First-principles data

| Formula | Symmetry | System | Method | Result |
|---|---|---|---|---|
| triclinic La12Cu5Si3BSe12S16 | P1 | - | HSE | computed smallest direct band-gap energy E_g,dir 2.57 eV |
| orthorhombic FeZrF7 | Immm | - | r²SCAN+U+rVV10 | computed smallest direct band-gap energy E_g,dir 4.09 eV |
| rhombohedral Al2HfSe5 | R3m | - | r²SCAN+rVV10 | computed smallest direct band-gap energy E_g,dir 1.54 eV |
| tetragonal Ba2HfO4 | I4/mmm | - | HSE | computed smallest direct band-gap energy E_g,dir 5.05 eV; computed SOC-corrected band gap 4.85 eV |
| rhombohedral (CO2)3(Cl2) | R-3c | - | HSE | computed smallest direct band-gap energy E_g,dir 4.36 eV |
| Y8O11 | P212121 | no spin | r²SCAN | computed smallest direct band-gap energy E_g,dir 1.15 eV |
| rhombohedral PbMg2O4 | R3m | - | HSE | computed smallest direct band-gap energy E_g,dir 1.57 eV |
| orthorhombic LaMoO3 | Pnma | - | HSE | computed smallest direct band-gap energy E_g,dir 2.58 eV |